First-principles data

* trigonal Nb₃Fe₈Pt [P3m1]: DFT (r2SCAN) mean Bader charge (Nb) 1.02 e, mean Bader charge (Fe) -0.23 e, mean Bader charge (Pt) -1.19 e
* orthorhombic NbSn [Cmcm]: DFT (r2SCAN) mean Bader charge (Nb) 0.56 e, mean Bader charge (Sn) -0.56 e